First-principles data

At the DFT-PBEsol level, PbSn$_3$Hg$_4$S$_4$ (P3m1) (remark: doubtful: the cell and its end members may not have kept one structure) shows an excess enthalpy over a mechanical mixture of P3m1 HgSnS and P3m1 HgPbS of -5.159 meV per atom.